Computed values

Crystal; Symmetry; System; Theory; Result
HfTi₂C₂; R3̄m; C self-interstitial; DFT-r2SCAN; "binding energy of one added C atom 1.57 eV; volume that one added C atom takes up 1.1 Å³; change of the cell's net moment with one C atom added 0.00 μB"
SrCaAl4; F-43m; -; DFT-r2SCAN; "spin polarisation of the current, negative for the minority spin 0.00 %; lowest plasma frequency of any direction 5.63 eV; highest plasma frequency of any direction 5.63 eV; resistivity times mean free path 12.7 10⁻¹⁶ Ω m²; resistivity times mean free path, along the best axis 12.7 10⁻¹⁶ Ω m²; resistivity times mean free path, along the worst axis 12.7 10⁻¹⁶ Ω m²"
Sc₂AuZn; P4/mmm; -; DFT-r2SCAN; volume 18.9 Å³/atom
CsTe4Se2; P1; -; G0W0 with spin-orbit coupling; computed band gap 1.24 eV